nitrogen substituting for oxygen in amorphous InGaZnO4 with a low density of 5.24 g/cm³, O site originally coordinated by two Ga at 1.81 and 1.86 Å and one Zn at 2.00 Å
functional: DD-PBE0
remark: a learned potential made the glass; not checked against measurements, and a related check on crystals missed; one site in one model
incorporation energy of ½N2 into the O vacancy (initial charge 0, final charge -1, Fermi energy at the CBM, negative if exothermic): 0.46 eV
incorporation energy of ½N2 into the O vacancy (initial charge +2, final charge -1, Fermi energy at the CBM, negative if exothermic): -1.72 eV